With GGA-PBE, we obtain for ordered WGe0.25Si1.75 (No. 6) (+1.8% shear strain between [100] and [010]) a ⟨dNN⟩ of 2.607 Å, a minimum first-shell coordination distance d_min of W of 2.590 Å and a longest W–neighbour distance in the first coordination sphere of 2.709 Å.
With SevenNet-0 (machine-learned potential), we obtain for Ni (Fm-3m) (-0.75% biaxial strain in the (001) plane) a strain energy of 0.923 meV/atom and an average of the two in-plane principal stresses (tension taken as positive) of -1.865 GPa.
With GGA-PBE, we obtain for ordered CdS0.75Se0.25 (No. 215) (-1% uniaxial strain along [110]) a D_calc of 4.822 g/cc, a ⟨dNN⟩ of 2.584 Å, a minimum first-shell coordination distance d_min of Cd of 2.574 Å, a longest Cd–neighbour distance in the first coordination sphere of 2.658 Å and a strain averaged over the two transverse directions of 0.345 %.
Calculations on AlCr2VO6 (No. 146) with SevenNet-0+D3(BJ) (machine-learned potential) (remark: not the ground state) yield an elastic stiffness constant C44 of 63.48 GPa.
Calculations on Cu3Mn2 (No. 139) (+1% uniaxial strain along [100], other dimensions held) with GGA-PBEsol yield a ⟨dNN⟩ of 2.520 Å, a minimum first-shell coordination distance d_min of Mn of 2.525 Å and a longest Mn–neighbour distance in the first coordination sphere of 3.028 Å.
Calculations on WBa3O6 (No. 225) with GGA-PBE yield a mean atomic volume of 17.9 Å³ per atom.
Calculations on TiZrSn2O6 (No. 225) with r²SCAN yield an average electron effective mass of 0.26 m0.
With r²SCAN, we obtain for ordered Al0.875In0.125N (No. 65) a calculated Eg^dir of 4.434 eV.